Computed values

bare Mo(110), surface Mo atom (bonded to H and 10 Mo, and to Si of the adsorbate; level with the adsorbate-free surface's top heavy atom; one of 3 alike) beside intact adsorbed SiH4, coverage 0.89 per nm² | r2SCAN ΔSCF on r2SCAN+rVV10 geometries (remark: its lab check passed, but had no case like this; partly dissociated, with a bond stretched by over 18%; at best metastable, as a reacted form is lower) | Mo 3d5/2 core-level binding energy relative to E_F (calibrated against one experimental peak) 227.66 eV | ΔE_B(Mo 3d5/2) relative to the substrate line -0.23 eV | initial-state Mo 3d5/2 chemical shift referenced to the substrate signal -0.19 eV | final-state component of the Mo 3d5/2 CLS (referenced to the substrate line) -0.04 eV